formula; space group; system; theory; remark; workfunction [eV]; observed
ordered Hf0.5Ti0.5Si2; F222; (110) face, 6.3 Å thin film; r2SCAN; -; 4.00; -
C49 HfGe2; -; (100) face, 9.5 Å thin film; r²SCAN+SOC; doubtful: the cell's symmetry or starting geometry may have kept it from a lower structure; 4.57; -
Zn2AuMg; I4/mmm; (100) face, 8.1 Å thin film; vdW-DF2; -; 3.71; -
Sn2AuLi2; I4_1/amd; (001) face, 4.9 Å thin film; BEEF-vdW; -; 3.57; -
SnCuAg2Se4; I-42m; (100) face, 11.4 Å thin film; BEEF-vdW; -; 5.17; -
cubic AlPt3; -; (311) face, 5.8 Å thin film; PBEsol; doubtful: the cells may differ in a second way, such as a distortion that only some of them made, so their differences needn't come from the stated change; 5.18; -
TiTe4; P4/mcc; (110) surface, 18.2 Å film; r2SCAN; -; 4.49; -
HgEu; Pm-3m; (110) face, 13.4 Å thin film; HISS; -; 2.94; -
Zn5Ag2Ni; I4/mmm; (100) face, 4.0 Å thin film; GAM; -; 3.88; -
Al4Cu2Ag; I4mm; (100) face, 5.5 Å thin film; HSEsol; doubtful: the cells may differ in a second way, such as a distortion that only some of them made, so their differences needn't come from the stated change; 4.00; -
Zr4CN; I4_1md; (110) face, 10.8 Å thin film; r2SCAN; -; 3.13; -
Zn7Ir3; C2/m; (100) face, 13.3 Å thin film; HSE06; -; 4.73; -
SnPtRuSc; I-4m2; (100) face, 6.4 Å thin film; HISS; -; 4.08; -
Mg2InBi; Pmmn; (100) surface, 8.0 Å film; r2SCAN; doubtful: the k-mesh, or the interpolation on it, may be too coarse; 3.62; -
ordered InP0.6As0.4; R-3m; (11-20) face, 5.8 Å thin film; r2SCAN; -; 4.62; -
Zn4La; Cmcm; (100) face, 12.5 Å thin film; r2SCAN; -; 3.75; -
BiCa2Sb; R3m; (11-20) face, 7.3 Å thin film; PBEsol; -; 3.61; -
Cu3PtCo3; R3m; (11-20) face, 5.1 Å thin film; r2SCAN; -; 4.54; -
GaFeMn2; Fm-3m; (110) face, 8.2 Å thin film; HSE06; doubtful; 4.33; -
Th2Ge; I4/mcm; (101) face, 6.9 Å thin film; PBEsol; -; 3.09; -
Li2ZnSi; F-43m; (110) surface, 6.3 Å film; optPBE-vdW; doubtful; 3.26; -
Al2PtSrSi; I4mm; (100) face, 10.5 Å thin film; HSE06; -; 3.91; -
rock-salt InAs; Fm-3m; (110) surface, 12.0 Å film; vdW-DF-cx; -; 4.66; InAs (F-43m): work function = 4.9 eV (single crystal, (110) face, cleaved facet)
Ti2Nb3N5; I4/mmm; (110) surface, 8.6 Å film; LDA; -; 3.18; -
NiPt2Co; -; (100) thin film, t_film ≈ 9 Å, surface ∥ parent {110}_tet, Pd replacing the outermost Pt; HISS; -; 4.46; -
Ni2AsSe2; P63/mmc; sheet, 4 layers; r2SCAN; -; 5.35; -
Mo2RuNi; -; (100) film, about 8 Å thick ({110} on the underlying tetragonal axes), with Cu for the outermost Ni; HSE06; -; 4.30; -
Pd5Fe; -; (010) thin film, ~11 Å thick; HSE06; -; 4.82; -
Ni4PdCo2; R3m; (11-20) face, 5.0 Å thin film; r2SCAN; -; 4.44; -
CuPd3Ba3; C2/m; (001) face, 14.9 Å thin film; rMS-RPBEl; -; 2.23; -
SnPd2Ca; -; (001) thin film, thickness: approx. 11 Å, indexing: ordered cell, substitution: Sr for outermost Ca; HSE06; -; 2.39; -
In3Y4Mg; -; (100) thin film, ~10 Å slab cut parallel to {110} of the cubic parent structure, with Pb occupying the outermost In sites; r2SCAN; -; 3.73; -